According to DFT-r2SCAN, GaAs (F-43m) with Cd on 6.25% of the Ga sites (1.4×10²¹ cm⁻³) (periodic array of neutral dopants, at the undoped r2SCAN lattice, no spin-orbit coupling) (remark: not checked against measurements) has a band velocity relative to the undoped band's (corrected for the array's band folding, at the Fermi surface) of 0.96, a spectral weight kept by the unfolded band (at the Fermi surface) of 76 %, a share of the band on Cd (at the Fermi surface) of 5.9 % and a share of the band on the replaced atom before doping (at the Fermi surface) of 1.8 %.

At the TASK on r2SCAN geometries level, monoclinic β-Ga2O3 (C2/m) with 2.78% of the O atoms replaced by Se (1.6×10²¹ cm⁻³) (periodic array of neutral dopants, site beside 3 Ga (1 of them tetrahedral), at the undoped r2SCAN lattice, no spin-orbit coupling) (remark: not checked against measurements) shows a band velocity relative to the undoped band's (corrected for the array's band folding, conduction band, at the level that one electron per dopant would reach) of 1.01, a spectral weight kept by the unfolded band (conduction band, at the level that one electron per dopant would reach) of 94 %, a share of the band on Se (conduction band, at the level that one electron per dopant would reach) of 1.8 % and a share of the band on the replaced atom before doping (conduction band, at the level that one electron per dopant would reach) of 1.4 %.

According to DFT-r2SCAN, hexagonal GaN (P63mc) with Ge substituting for 2.78% of the N atoms (1.2×10²¹ cm⁻³) (periodic dopants in the neutral charge state, lattice vectors of the r2SCAN-relaxed undoped host, spin-orbit effects omitted) (remark: not checked against measurements) has a band velocity relative to the undoped band's (corrected for the array's band folding, valence band, at the level that one hole per dopant would reach) of 0.96, a spectral weight kept by the unfolded band (valence band, at the level that one hole per dopant would reach) of 69 %, a share of the band on Ge (valence band, at the level that one hole per dopant would reach) of 0.4 % and a share of the band on the replaced atom before doping (valence band, at the level that one hole per dopant would reach) of 2.1 %.

At the TASK on r2SCAN geometries level, cubic SiC (3C, F-43m) doped with 7.6×10²⁰ cm⁻³ Al (1.56% of the Si sites) (periodic dopants in the neutral charge state, lattice vectors of the r2SCAN-relaxed undoped host, spin-orbit effects omitted) (remark: not checked against measurements) shows a band velocity relative to the undoped band's (corrected for the array's band folding, at the Fermi surface) of 0.91, a spectral weight kept by the unfolded band (at the Fermi surface) of 86 %, a share of the band on Al (at the Fermi surface) of 1.9 % and a share of the band on the replaced atom before doping (at the Fermi surface) of 0.4 %.

At the LAK on r2SCAN geometries level, Sb-doped β-Ga2O3 (C2/m, 1.67% of Ga sites substituted, 6.3×10²⁰ cm⁻³) (periodically repeated neutral dopants, site with 6 O neighbors and point symmetry m, r2SCAN lattice constants of the pristine host, no SOC) (remark: not checked against measurements; another form is close in energy, and other methods may prefer it) shows a band velocity relative to the undoped band's (corrected for the array's band folding, conduction band, at the level that one electron per dopant would reach) of 0.94, a spectral weight kept by the unfolded band (conduction band, at the level that one electron per dopant would reach) of 87 %, a share of the band on Sb (conduction band, at the level that one electron per dopant would reach) of 2.1 % and a share of the band on the replaced atom before doping (conduction band, at the level that one electron per dopant would reach) of 0.9 %.

At the TASK on r2SCAN geometries level, cubic SiC (3C, F-43m) doped with 4.5×10²⁰ cm⁻³ Al (0.926% of the C sites) (periodic dopants in the neutral charge state, lattice vectors of the r2SCAN-relaxed undoped host, spin-orbit effects omitted) (remark: not checked against measurements) shows a band velocity relative to the undoped band's (corrected for the array's band folding, valence band, at the level that one hole per dopant would reach) of 0.96, a spectral weight kept by the unfolded band (valence band, at the level that one hole per dopant would reach) of 82 %, a share of the band on Al (valence band, at the level that one hole per dopant would reach) of 0.2 % and a share of the band on the replaced atom before doping (valence band, at the level that one hole per dopant would reach) of 0.7 %.

According to TASK on r2SCAN geometries, Si3Ge (P-4m2) with B on 1.56% of the Ge sites (1.9×10²⁰ cm⁻³) (ordered alloy, periodic array of neutral dopants, at the undoped r2SCAN lattice, no spin-orbit coupling) (remark: not checked against measurements) has a band velocity relative to the undoped band's (corrected for the array's band folding, at the Fermi surface) of 0.99, a spectral weight kept by the unfolded band (at the Fermi surface) of 98 %, a share of the band on B (at the Fermi surface) of 0.8 % and a share of the band on the replaced atom before doping (at the Fermi surface) of 0.6 %.

At the TASK on r2SCAN geometries level, heavily doped SiGe (F-43m) with 0.926% substitution of Si by C ([C] = 2.2×10²⁰ cm⁻³) (neutral dopants arranged periodically in an ordered alloy, fixed undoped r2SCAN cell, without spin-orbit interaction) (remark: not checked against measurements) shows a band velocity relative to the undoped band's (corrected for the array's band folding, conduction band, at the level that one electron per dopant would reach) of 0.97, a spectral weight kept by the unfolded band (conduction band, at the level that one electron per dopant would reach) of 92 %, a share of the band on C (conduction band, at the level that one electron per dopant would reach) of 2.3 % and a share of the band on the replaced atom before doping (conduction band, at the level that one electron per dopant would reach) of 0.4 %.